Calculated properties

[GGA-PBEsol] CGeSi10 (space group No. 156), +1.5% biaxial strain in (11-20), no Poisson relaxation (remark: doubtful: differences from other cells or methods may come from unequal k-meshes, smearings or other settings; without LO-TO splitting): maximum zone-center phonon frequency (no LO-TO splitting) = 704 cm⁻¹
[r2SCAN meta-GGA] Bi3In4Sb (space group No. 215) (remark: without LO-TO splitting): maximum zone-center phonon frequency (no LO-TO splitting) = 158 cm⁻¹
[vdW-DF2] Al2CuRu (space group No. 225) (remark: without LO-TO splitting): maximum zone-center phonon frequency (no LO-TO splitting) = 285 cm⁻¹
[GGA-PBEsol] AgCu (space group No. 227) (remark: without LO-TO splitting): maximum zone-center phonon frequency (no LO-TO splitting) = 261 cm⁻¹
[HSE06 hybrid DFT] Al3PdSi2Zr3 (space group No. 189) (remark: without LO-TO splitting): maximum zone-center phonon frequency (no LO-TO splitting) = 357 cm⁻¹
[GGA-PBEsol] Ni3O8 (space group No. 148) (remark: not the ground state; without LO-TO splitting): maximum zone-center phonon frequency (no LO-TO splitting) = 872 cm⁻¹
[GFN1-xTB (tight binding)] Ag2I4Te (space group No. 87), (100) in-plane biaxial strain of +1.6% (remark: without LO-TO splitting): maximum zone-center phonon frequency (no LO-TO splitting) = 170 cm⁻¹
[GGA-PBEsol] silver bismuthate (space group No. 12) (remark: without LO-TO splitting): maximum zone-center phonon frequency (no LO-TO splitting) = 510 cm⁻¹
[r2SCAN meta-GGA] O2Ti3VZr2 (space group No. 44) (remark: without LO-TO splitting): maximum zone-center phonon frequency (no LO-TO splitting) = 527 cm⁻¹
[MACE-MPA-0 (machine-learned potential)] Zn2STe (space group P3m1) (remark: without LO-TO splitting): maximum zone-center phonon frequency (no LO-TO splitting) = 286 cm⁻¹
[MACE-MPA-0+D3(BJ) (machine-learned potential)] Mg2Cd5Te7 (space group R3m) (remark: without LO-TO splitting): maximum zone-center phonon frequency (no LO-TO splitting) = 252 cm⁻¹
[PET-MAD-S 1.6 (machine-learned potential)] AlB3P2Sb2 (space group No. 35), under 6 GPa (remark: without LO-TO splitting): maximum zone-center phonon frequency (no LO-TO splitting) = 670 cm⁻¹
[PET-OMAD-S (machine-learned potential)] HgPb3Se3Te (space group R3m), at 2 GPa (remark: without LO-TO splitting): maximum zone-center phonon frequency (no LO-TO splitting) = 152 cm⁻¹
[r2SCAN meta-GGA] CuNiTe (space group No. 216), under 20 GPa (remark: without LO-TO splitting): maximum zone-center phonon frequency (no LO-TO splitting) = 282 cm⁻¹
[GGA-PBEsol] CaGaSc (space group No. 194) (remark: without LO-TO splitting): maximum zone-center phonon frequency (no LO-TO splitting) = 265 cm⁻¹
[PET-OMAD-S (machine-learned potential)] AlGa3Sb4 (space group No. 38), uniaxial strain ∥ [001]: +1.2% (remark: without LO-TO splitting): maximum zone-center phonon frequency (no LO-TO splitting) = 316 cm⁻¹